Computed values

We ran GFN1-xTB (tight binding) on W$_3$NbS$_2$Se$_6$ (P3m1) (remark: without LO-TO splitting) and found that its highest-frequency Γ mode without LO–TO splitting is 415 cm^-1. We ran PBE+D3(BJ) on gray selenium (Se) (+3.6% (11$\bar{2}$0) biaxial strain) and found that its ε$_⊥$ (normal to the (11$\bar{2}$0) plane) is -3.162 %.